r²SCAN+D3(BJ) gives rhombohedral CsRbPtCl3Br3 [R3m, #160] (remark: doubtful) a hole conductivity effective mass (directional harmonic mean) of 1.706 m₀.

GGA-PBE predicts that monoclinic MgCd2ZnTe4 [Cm, #8] has a hole conductivity effective mass (directional harmonic mean) of 0.217 m₀, an arithmetic mean of the Voigt and Reuss shear moduli of 14.67 GPa, a Young's modulus (Voigt–Reuss–Hill average) of 38.82 GPa, a Poisson's ratio (Voigt–Reuss–Hill average) of 0.323 and a longitudinal sound speed in the polycrystalline material of 3.343 km s⁻¹.

LAK predicts that monoclinic InScGaAlO6 [Cm, #8] (remark: doubtful) has a hole conductivity effective mass (directional harmonic mean) of 2.381 m₀.

GLLB-SC predicts that a free-standing 2D crystal of 2H-WSSe [P6_3mc, #186] (thickness of 2 layers) has a hole conductivity effective mass (directional harmonic mean) of 1.076 m₀.

LDA predicts that In2AlGaMg2O8 [Pm] (remark: doubtful) has a hole conductivity effective mass (directional harmonic mean) of 4.748 m₀.

GGA-PBEsol predicts that monoclinic ordered Si0.75Ge0.25O2 [P2, #3] has a hole conductivity effective mass (directional harmonic mean) of 1.029 m₀ and an energy of mixing ΔE_mix (reference states: GeO2 and SiO2, both in space group Pbcn) of 12.54 meV atom⁻¹.

GGA-PBEsol predicts that Si2GeO6 [C2] (remark: doubtful) has a hole conductivity effective mass (directional harmonic mean) of 3.427 m₀.

r²SCAN gives monoclinic GaAl3SbAs3 [Pm, #6] a hole conductivity effective mass (directional harmonic mean) of 0.247 m₀, an arithmetic mean of the Voigt and Reuss shear moduli of 40.53 GPa, a Young's modulus (Voigt–Reuss–Hill average) of 101.6 GPa, an energy of mixing ΔE_mix (reference states: GaAl3Sb4 and GaAl3As4, both in space group Pm) of 30.14 meV atom⁻¹, a Poisson's ratio (Voigt–Reuss–Hill average) of 0.254 and a theoretical Vickers hardness (Hv, empirical model) of 6.121 GPa.